Simulation summary

decomposition of chemisorbed or physisorbed SiH2Cl2 to surface-bound SiH2Cl and Cl on Co/Si-terminated CoSi2(110) by rev-vdW-DF2 (remark: it probably has a faster way to split) → transition-state Cl–Si bond length for the bond being broken 2.20 Å, modulus of the imaginary harmonic frequency of the transition structure on a rigid slab 57 cm-1, q_Bader(ads) at the TS -0.23 e, ΔE_ZPE‡ for the forward reaction -0.03 eV
reaction SiH2Cl2* → SiH2Cl* + Cl* on Si-terminated PtSi(011) (axes b < a < c) precovered with 3.8 CH2CHCH2 per nm², lateral cell area: 1.58 nm² by rev-vdW-DF2 (remark: the barrier may be too high, as the path starts above the reactants' lowest state; the layer rearranges into a higher form than its reference, and a lower one may exist) → transition-state Cl–Si bond length for the bond being broken 2.34 Å, modulus of the imaginary harmonic frequency of the transition structure on a rigid slab 177 cm-1, q_Bader(ads) at the TS -0.22 e, ΔE_ZPE‡ for the forward reaction -0.04 eV
decomposition of Si2Cl6* into SiCl2SiCl3* and Cl* over the Mo/Si-terminated (110) facet of MoSi2 in its tetragonal phase by rev-vdW-DF2 (remark: the barrier may be too low, as DFT didn't follow the whole path; it probably has a faster way to split) → transition-state Cl–Si bond length for the bond being broken 2.86 Å, modulus of the imaginary harmonic frequency of the transition structure on a rigid slab 74 cm-1, q_Bader(ads) at the TS -1.03 e, ΔE_ZPE‡ for the forward reaction -0.01 eV